Simulation summary

| Crystal | Space group | System | Method | Remark | Result |
|---|---|---|---|---|---|
| amorphous InGaZnO4 (a-InGaZnO4) | - | Ga atom (neighbours O at 1.80, 1.85 and 1.90 Å; H at 1.60 Å; nearest metal In at 2.95 Å; 1.6 Å from the defect) at an O vacancy holding one H (charge -1; as H on metal; the missing O was bonded to 2 In and 1 Ga; nearest metals Ga at 2.1 Å, Ga at 2.3 Å, In at 2.6 Å, In at 2.8 Å and In at 3.5 Å) | r2SCAN ΔSCF | not checked against measurements; a learned potential made the glass; it may ionize in a larger cell; metals trap two of the electrons, and in HSE06 such forms are almost never as stable as charge +1; without the cell's charged background, about 0.2 eV higher per unit of positive charge | Ga 2p binding energy relative to the average for gallium in the defect-free film -0.19 eV |
| non-crystalline In–Ga–Zn oxide with [In]:[Ga]:[Zn] = 2:1:2 | - | Ga atom (with a share of the trapped electrons; neighbours O at 1.86, 1.90 and 1.92 Å; nearest metal In at 2.59 Å; 2.45 Å from the defect) at interstitial H (charge -1; as a hydroxyl; nearest metals Zn at 2.3 Å, Ga at 2.5 Å, Ga at 2.5 Å, Zn at 2.6 Å and Zn at 2.8 Å) | HSE06 ΔSCF on r2SCAN geometries | not checked against measurements; a learned potential made the glass; metals trap two of the electrons, and in HSE06 such forms are almost never as stable as charge +1; without the cell's charged background, about 0.2 eV higher per unit of positive charge | Ga 2p binding energy relative to the average for gallium in the defect-free film -0.25 eV |
| wurtzite GaN | P63mc | interstitial H next to interstitial H, charge 0, atom: Ga with 4 N at 1.93 to 1.99 Å, 1.9 Å from the defect | PBEsol ΔSCF on r2SCAN geometries | such values missed their lab check, which had only other elements | Ga 2p BE shift vs. pristine crystal 0.06 eV |
| beta-Ga2O3 | - | Zn-on-Ga substitution, charge -1, on the Ga site with 6 O at 1.94 to 2.07 Å, atom: Ga with 6 O at 1.90 to 2.10 Å, 3.0 Å from the defect | r2SCAN ΔSCF | such values missed their lab check, which had only other elements | Ga 2p core-level shift relative to the same site in the perfect crystal -0.51 eV; Ga 2p BE shift referenced to the mean over Ga sites in the pristine host -0.56 eV; initial-state component of the gallium 2p XPS chemical shift, referenced to the same crystallographic site in the defect-free host -0.51 eV; final-state term of the Ga 2p CLS (referenced to the equivalent site in the defect-free bulk) 0.00 eV |
| amorphous Ga-Zn oxide (Ga:Zn = 2:1) | - | Ga atom (with a share of the trapped electrons; neighbours O at 1.94, 1.94 and 2.23 Å; H at 1.76 Å; nearest metal Ga at 2.50 Å; 1.74 Å from the defect) at an O vacancy holding one H (charge -1; as H on metal; the missing O was bonded to 2 Ga and 2 Zn; nearest metals Ga at 1.1 Å, Ga at 1.7 Å, Zn at 2.5 Å, Ga at 3.2 Å and Zn at 3.4 Å) | LAK ΔSCF on r2SCAN geometries | not checked against measurements; a learned potential made the glass; metals trap two of the electrons, and in HSE06 such forms are almost never as stable as charge +1; includes a lasting rearrangement of the glass; without the cell's charged background, about 0.2 eV higher per unit of positive charge | Ga 2p binding energy relative to the average for gallium in the defect-free film -0.43 eV |
| a-GaZnO (Ga:Zn = 5:1) | - | Ga atom (with a share of the trapped electrons; neighbours O at 1.86, 1.90 and 1.97 Å; nearest metal Zn at 2.46 Å; 3.35 Å from the defect) at interstitial H (charge -1; as a hydroxyl; nearest metals Ga at 2.3 Å, Zn at 2.8 Å, Ga at 3.0 Å, Ga at 3.1 Å and Ga at 3.1 Å) | r2SCAN ΔSCF | not checked against measurements; a learned potential made the glass; metals trap two of the electrons, and in HSE06 such forms are almost never as stable as charge +1; without the cell's charged background, about 0.2 eV higher per unit of positive charge | Ga 2p binding energy relative to the average for gallium in the defect-free film -0.85 eV |
| Si3N4 on polar-face GaN | - | Ga atom (bonded to 1 H at 1.60 Å and 3 N at 1.95 to 1.96 Å; 2.3 Å from the defect's centre; 0.7 Å into the GaN from the interface at the Ga face (0001) of GaN) at an N vacancy (charge -1; 1.5 Å into the amorphous Si3N4 from the interface at the Ga face (0001) of GaN) in a stack | PBEsol ΔSCF on HSE06 geometries | atoms' shifts narrowly missed their lab check; one small model of the interface; a bond of the stack has broken | Ga 2p core-level shift relative to the same atom in the defect-free structure -0.90 eV; initial-state part of the defect-induced Ga 2p BE shift (same atom, with vs. without the defect) -0.65 eV; final-state relaxation contribution to the Ga 2p BE shift vs. the same atom with no defect -0.25 eV |
| non-crystalline In–Ga–Zn oxide with [In]:[Ga]:[Zn] = 1:3:6 | - | Ga atom (with a share of the trapped electrons; neighbours O at 1.88, 1.88 and 1.91 Å; nearest metal Ga at 2.53 Å; 1.62 Å from the defect) at an O vacancy (charge 0; the missing O was bonded to 1 In, 2 Ga and 1 Zn; nearest metals Ga at 1.6 Å, Ga at 1.7 Å, Zn at 1.8 Å, In at 2.8 Å and Ga at 3.2 Å) | r2SCAN ΔSCF | not checked against measurements; a learned potential made the glass | Ga 2p binding energy relative to the average for gallium in the defect-free film 0.10 eV |
| amorphous In-Ga oxide (In:Ga = 1:5) | - | Ga atom (neighbours O at 1.87, 1.91, 2.00 and 2.09 Å; H at 1.59 Å; nearest metal Ga at 3.01 Å; 1.59 Å from the defect) at an O vacancy holding two H (charge 0; as two H on metals; the missing O was bonded to 1 In and 3 Ga; nearest metals Ga at 2.1 Å, Ga at 2.1 Å, In at 2.3 Å, Ga at 2.8 Å and In at 3.5 Å) | r2SCAN ΔSCF | not checked against measurements; a learned potential made the glass | Ga 2p binding energy relative to the average for gallium in the defect-free film -0.48 eV |
| amorphous Al2O3 on an amorphous InGaZn4O7 substrate | - | Ga atom (bonded to 4 O at 1.83 to 1.88 Å; 3.0 Å into the amorphous InGaZn4O7 from the interface) in a stack | HSE06 ΔSCF | atoms' shifts narrowly missed their lab check; one small model of the interface | Ga 2p XPS peak shift towards higher binding energy from the average position inside the amorphous InGaZn4O7 0.15 eV |
| non-crystalline In–Ga–Zn oxide with [In]:[Ga]:[Zn] = 2:3:1 | - | Ga atom (neighbours O at 1.84, 1.86, 1.89 and 1.95 Å; nearest metal Zn at 2.83 Å), undefected host, quenched structure no. 2 | r2SCAN ΔSCF | not checked against measurements; a learned potential made the glass | Ga 2p binding energy relative to the average for gallium in the defect-free film 0.50 eV |
| a-InGaO (In:Ga = 3:1) | - | Ga atom (neighbours O at 1.87, 1.91, 1.98, 1.99 and 2.02 Å; nearest metal Ga at 3.03 Å), undefected host, quenched structure no. 1 | LAK ΔSCF on r2SCAN geometries | not checked against measurements; a learned potential made the glass | Ga 2p binding energy relative to the average for gallium in the defect-free film -0.19 eV |